First-principles data

AgPtCu2 [P2/c], superlattice with a 4 + 4 repeat / r²SCAN / avg. distance from Pt to its 12 NNs: 2.700 Å / avg. distance from Ag to its 12 NNs: 2.725 Å
NiPtAu2Ag4 [Pm], superlattice with a 1 + 1 repeat / r²SCAN / avg. distance from Pt to its 12 NNs: 2.813 Å / avg. distance from Ni to its 12 NNs: 2.799 Å
CoCuPtAl2 [Pmm2], superlattice with a 1 + 1 repeat / r²SCAN / avg. distance from Pt to its 12 NNs: 2.681 Å